Compound & Space group & Method & Theoretical density [g cm⁻³] & Signed distance to the hull of all other phases (positive above) [meV atom⁻¹] & Crystal binding energy relative to isolated atoms [eV/atom] & Total DOS at the Fermi energy [per eV per atom] \\
\hline
Sc2AsTe & R-3m, rhombohedral & r2SCAN+rVV10 & 5.35 & 39 & 5.01 & 0.46 \\